First-principles data

Crystal & Functional & Remark & Result \\
\hline
a-SiAlBaON (25.3 at.% Si, 10.1 at.% Al, 4.8 at.% Ba, 38.3 at.% O and 21.5 at.% N) & r2SCAN with HSE06's shift & a learned potential made the glass & computed Tauc gap 5.28 eV; refractive index at 633 nm 1.752 \\
amorphous Al59Sc34Hf7 oxide & DFT (r2SCAN) & a learned potential made the glass & static dielectric constant ε$_{0}$ 12.9 \\